formula; case; functional; remark; imaginary vibrational frequency of H in the fixed host (lowest of three modes) [cm⁻¹]; H vibrational frequency (host atoms fixed, middle of three modes) [cm⁻¹]; vibration frequency of the stiffest of the three hydrogen modes in a static host [cm⁻¹]
one additional H atom incorporated in an amorphous TiSi matrix; in one cell, at the highest saddle of the easiest endless path, with nearby atoms Si 1.71, Ti 1.73, Ti 1.74 Å away; r²SCAN; a learned potential made the glass; 880; 1191; 2052
one additional H atom incorporated in an amorphous Mo2C matrix; one supercell, highest-energy transition state of the easiest percolating path, with Mo atoms at 1.75, 1.80 and 1.81 Å; r²SCAN; a learned potential made the glass; 655; 1707; 1882
an extra H atom in amorphous Ti42Si8N50; in one cell, at the highest saddle of the easiest endless path, with nearby atoms N 1.24, Ti 1.89, Ti 1.91, Ti 1.95 Å away; r²SCAN; a learned potential made the glass; 826; 1174; 1466
one additional H atom incorporated in an amorphous Ta50N32O18 matrix; in one cell, at the highest saddle of the easiest endless path, with nearby atoms Ta 1.75, Ta 1.77, N 1.89 Å away; r²SCAN; a learned potential made the glass; 468; 1348; 2221
one additional H atom incorporated in an amorphous Ta36Si14N50 matrix; in one cell, at the highest saddle of the easiest endless path, with nearby atoms Si 1.55, Ta 1.79, N 2.06 Å away; r²SCAN; a learned potential made the glass; 591; 1412; 2055
an extra H atom in amorphous TaN; in one cell, at the highest saddle of the easiest endless path, with nearby atoms Ta 1.73, Ta 1.80, N 1.88 Å away; r²SCAN; a learned potential made the glass; 499; 1157; 2274